First-principles data

With DFT (PBE), we obtain for monoclinic GaAl<sub>5</sub>P<sub>6</sub> (C2/m) a mean distance from P to its 6 nearest neighbours of 2.543 Å. Calculations on Ta3Nb3As5P (Cm) with r2SCAN meta-GGA yield a mean distance from P to its 6 nearest neighbours of 2.554 Å and a mean distance from As to its 6 nearest neighbours of 2.620 Å. Calculations on TaNbAsP (Cm) with r2SCAN meta-GGA yield a mean distance from P to its 6 nearest neighbours of 2.553 Å and a mean distance from As to its 6 nearest neighbours of 2.607 Å.